First-principles data

compound & space group & system & functional & result \\
\hline
HfZrSnO5 & P21/c & - & r²SCAN+rVV10 & density 7.49 g/cm³; energy above competing phases 26 meV/atom; cohesive energy 7.01 eV/atom \\
zinc gallium oxide ZnGa2O2 & P2_1/c & - & r2SCAN & density 6.27 g/cm³; energy above competing phases 78 meV/atom; cohesive energy 3.90 eV/atom; states at Fermi level 0.08 per eV per atom \\
strontium indium tungsten telluride SrIn2WTe6 & P1 & - & r2SCAN & density 6.07 g/cm³; energy above competing phases 29 meV/atom; cohesive energy 3.47 eV/atom; states at Fermi level 0.11 per eV per atom \\
intermetallic MgWAg2 & P4/nmm & - & r2SCAN & density 10.26 g/cm³; energy above competing phases 54 meV/atom; cohesive energy 3.92 eV/atom; states at Fermi level 0.32 per eV per atom \\
molybdenum palladium telluride MoPd5Te & P4/mmm & - & r2SCAN & density 10.36 g/cm³; energy above competing phases 137 meV/atom; cohesive energy 4.12 eV/atom; states at Fermi level 0.84 per eV per atom \\
AuPCl & C2/m & spin polarization neglected & r²SCAN+rVV10 & density 5.98 g/cm³; cohesive energy 3.24 eV/atom \\
vanadium cobalt palladium telluride VCoPd5Te2 & I4mm & - & r2SCAN & density 9.33 g/cm³; energy above competing phases 80 meV/atom; cohesive energy 4.07 eV/atom; states at Fermi level 0.68 per eV per atom \\
niobium vanadium oxide Nb2VO5 & Cmc2_1 & - & r²SCAN+U & density 5.72 g/cm³; energy above competing phases -10 meV/atom \\
barium copper oxide BaCu2O3 & I4_1/amd & - & r²SCAN+U & density 6.01 g/cm³ \\
Na2CuSiO4 & P4_2/m & - & r²SCAN+U & density 3.39 g/cm³; energy above competing phases 98 meV/atom \\
nickel niobium nitride NiNbN2 & R-3m & - & PBEsol & density 6.25 g/cm³; states at Fermi level 0.91 per eV per atom \\
copper ruthenium oxide CuRuO4 & P2/c & - & r²SCAN+rVV10 & density 6.38 g/cm³; cohesive energy 4.62 eV/atom; states at Fermi level 0.246 per eV per atom \\
aluminum niobium oxide Al3NbO6 & P1 & - & r2SCAN & density 4.53 g/cm³; energy above competing phases 61 meV/atom; cohesive energy 6.49 eV/atom \\
manganese iron boride MnFe3B2 & Pmmn & - & r2SCAN & density 7.16 g/cm³; energy above competing phases 16 meV/atom; cohesive energy 5.20 eV/atom; states at Fermi level 0.39 per eV per atom \\
Rb7K2Pt2C4I5 & C2/m & - & r²SCAN+rVV10 & density 3.89 g/cm³; energy above competing phases 35 meV/atom; cohesive energy 3.79 eV/atom \\
GeTa2Te6 & P-1 & - & r²SCAN+rVV10 & density 7.60 g/cm³; energy above competing phases 49 meV/atom; cohesive energy 4.26 eV/atom; states at Fermi level 0.08 per eV per atom \\